α-cristobalite SiO2(101) with 4.9 Q3 silanols per nm², etch step (*O)2SiF2 + HCl(g) + H2O(g) → (*O)SiClF2 + *OH + H2O(g) (HCl breaking the Si-O back bond, with H2O as the proton's relay; once the site has reacted with 1 HF), cell area 1.63 nm² by rev-vdW-DF2//r2SCAN+rVV10 (remark: r2SCAN+rVV10 missed its lab check on barriers; a higher saddle may lie on the way; the saddle covers only a later part of the step; the saddle covers only part of the step) -> activation barrier (from the start of the path) 1.02 eV, transition-state energy (relative to the separated reactants) 0.07 eV, reverse barrier (from the adsorbed products) 0.34 eV
otherwise H-passivated 4H-SiC(000-1), reaction SiCl3CH3(g) → SiCl2CH3* + Cl* (dissociative adsorption) at two neighbouring top atoms (bare C and bare C), surface supercell of 0.98 nm² by HSE06-D3(BJ)//r2SCAN+rVV10 (remark: r2SCAN+rVV10 missed its lab check on barriers; a spin crossing wasn't calculated) -> activation barrier (from the adsorbed state) 1.02 eV, transition-state energy (relative to the separated reactants) 0.41 eV, reverse barrier 3.33 eV, overall barrier (largest rise from any state to a later one) 1.02 eV
La2O3 (0001) (hexagonal, hydroxylated, 10.0 OH/nm²), reaction O-H* + Ta(NtBu)(NEt2)3 → O-Ta(NtBu)(NEt2)2* + HNEt2 (first ligand exchange), surface supercell of 1.20 nm² by RPBE//r2SCAN+rVV10 (remark: r2SCAN+rVV10 missed its lab check on barriers; crowded by its periodic images) -> activation barrier (from the adsorbed state) 0.30 eV, transition-state energy (relative to the separated reactants) 2.32 eV, reverse barrier (from the adsorbed products) 0.43 eV
Si(110) with a single hydrogen atom chemisorbed on each first-layer silicon atom, etch step Cl2(g) → Cl (on a further Si) + Cl (on the site's own Si and its neighbour H), with the surface's Si-H (the named bond) parted (the first reaction of Cl2 near the Si-H end group's bond of (*Si)(*SiH)2SiH), in-plane cell area of 1.25 nm² by rev-vdW-DF2//r2SCAN+rVV10 (remark: r2SCAN+rVV10 missed its lab check on barriers; a lower path may exist; another bond may react more easily) -> activation barrier (from the adsorbed state) 0.23 eV, transition-state energy (relative to the separated reactants) 0.00 eV, reverse barrier 0.50 eV
hydroxylated α-Al2O3(0001) with 15.3 bridging OH/nm², reaction O-H* + AlEt3 → O-AlEt2* + C2H6 (first ligand exchange), surface supercell of 1.37 nm² by RPBE//r2SCAN+rVV10 (remark: r2SCAN+rVV10 missed its lab check on barriers; a higher saddle may lie on the way) -> activation barrier (from the adsorbed state) 0.76 eV, transition-state energy (relative to the separated reactants) 0.78 eV, reverse barrier (from the adsorbed products) 1.89 eV
H-terminated Si0.5Ge0.5(100)-(2×1) with one H per dimer atom, etch step (*GeH)(*Si)2SiH + HF(g) → (*GeH)(*Si)SiHF + *SiH (HF breaking the Si-Si back bond), reacting Si initially bonded to H (1.49 Å), Si (2.35 Å), Si (2.36 Å) and Ge (2.46 Å), breaking the 2.36 Å bond, cell area 1.22 nm² by HSE06-D3(BJ)//r2SCAN+rVV10 with a ωB97M-V cluster correction (remark: r2SCAN+rVV10 missed its lab check on barriers; one random arrangement of the alloy) -> activation barrier (from the adsorbed state) 1.81 eV, transition-state energy (relative to the separated reactants) 1.61 eV, reverse barrier 2.26 eV
TiN(100) (clean surface), reaction Zr(NMe2)4 → Zr(NMe2)3* + NMe2* (Zr(NMe2)4 = tetrakis(dimethylamido)zirconium), supercell area of 1.16 nm² by optB88-vdW//r2SCAN+rVV10 (remark: r2SCAN+rVV10 missed its lab check on barriers; crowded by its periodic images) -> activation barrier (from the adsorbed state) 1.16 eV, transition-state energy (relative to the separated reactants) -1.80 eV
(0001) surface of β-Si3N4 covered by 6.0 NH2 and 6.0 NH per nm², reaction N-SiH2(NEt2)* + H → N-SiH2(NEtCHMe)* + H2 (hydrogen abstraction by a radical; following N-H* + SiH2(NEt2)2 → N-SiH2(NEt2)* + HNEt2; the grafted Si is bonded to one NH of the surface), surface supercell of 1.50 nm² by r2SCAN+rVV10 (remark: not checked against measurements; no saddle was found) -> activation barrier (from the start of the path) 0.00 eV, overall barrier (largest rise from any state to a later one, desorption included) 0.04 eV